First-principles data

* AsRhSe in P2$_1$3, pressure: 20 GPa: LDA (VWN) computed E$_g$ 1.05 eV
* CdCu$_2$GeSSe$_3$ in Cm, pressure: 2 GPa: LAK computed E$_g$ 0.70 eV